Computed values

Measurements on ZnCu (Pm-3m) find a Debye temperature of 299 K. At the SevenNet-0 (machine-learned potential) level, ZnCu in Fd-3m, No. 227 shows a longitudinal speed of sound in a polycrystal of 3.951 km/s, a transverse speed of sound in a polycrystal of 1.403 km/s and an elastic Debye temperature of 201.2 K.
According to LDA, a neutral Ga vacancy defect (VGa) in YNiGa in Pnma, No. 62 (24-atom simulation cell, with respect to the elemental phases) (remark: doubtful: it includes the strain energy of another functional's geometry) has a formation energy of 2.67 eV.
At the HISS level, neutral Cu at an interstitial site (Cu<sub>i</sub>) in AmOCl in P4/nmm, No. 129 (periodic cell with 24 atoms) shows a net spin moment of the cell of 49 μB and a largest spin moment on one atom of 5.447 μB.
According to LDA, a substitutional Cd impurity at the Tl site (CdTl) (site 1 of 2) in Tl<sub>6</sub>SBr<sub>4</sub> in P4/mnc, No. 128 (1 in every 24 substituted) (remark: doubtful) has a net spin moment of the cell of 0.000 μB and a largest spin moment on one atom of 0.000 μB.
According to r2SCAN, Y2PtTe in R3m has a computed band gap of 0.00 eV.
According to r2SCAN+rVV10, the (110) surface of Mn4Co3Ni in P4/mmm (10.0 Å film) has a work function of 4.41 eV.
According to HSE06, a neutral In-on-Co antisite in InCoF6 in R-3 (32-atom cell) has a net spin moment of the cell of 12 μB and a largest spin moment on one atom of 3.333 μB.
According to HSE06, SnPb3Se2Te2 in Imm2 has an onset of strong absorption (10 per μm) of 1.375 eV, a reflectance at 589 nm of 57.05 %, a refractive index at 589 nm of 5.964, an extinction coefficient at 589 nm of 2.655, a refractive index at 193 nm of 1.076 and an extinction coefficient at 193 nm of 1.337.